RPBE gives B-for-Si substitution at the (103)[010] symmetric tilt grain boundary in MoSi₂ with the C11b structure (one solute atom per 0.99 nm²) (remark: not checked against measurements) a min E_seg vs. substitutional solute in bulk MoSi₂ (E_seg < 0: segregation favored) of -0.37 eV.